First-principles data

## cubic IrSbTe (P2₁3)
r2SCAN with spin–orbit coupling results
remark: The undoped crystal's own electrons and holes change the coefficient by 10 μV/K or more up to 10¹⁸ per cm³ at 900 K, and the second set's often at heavier doping and lower temperature too. Those values hang on the gap, and on giving electrons and holes the same relaxation time. r2SCAN usually makes a gap too narrow. HSE06 gives these bands a gap of 1.22 eV
undoped conductivity over relaxation time (600 K): 0.0018 ×10¹⁸ per Ω m s
undoped conductivity over relaxation time (900 K): 0.056 ×10¹⁸ per Ω m s

## triclinic SnHf₃Sr₄O₁₂ (P1̄), at 600 K
DFT-r2SCAN results
frequency below which heat is carried (50%): 64 cm-1
frequency below which heat is carried (90%): 312 cm-1